First-principles data

1. MgHf2O5 (#63), ion: Cu, by: interstitial, directions: 1: HSE06 (on a learned potential's structures, which DFT didn't relax again where its forces were small, with any size correction from that potential's own relaxations, and in HSE06's lattice) (remark: here with no correction for the supercell's size) migration barrier for interstitial Cu along the easiest path, by HSE06 1.29 eV
2. Mg12Sb3AsN4 (#123): r2SCAN+rVV10 shear modulus 72 GPa, Young's modulus 171 GPa